At the r2SCAN level, Mn-doped Σ5 (210)[001] symmetric tilt grain boundary of bcc Mo (one impurity atom per 0.89 nm²) (remark: not checked against measurements; the fracture surfaces are metastable) shows a free-surface segregation energy from a substitutional site in bulk Mo (negative if bound) (solute left where the cleavage finds it) of -1.25 eV.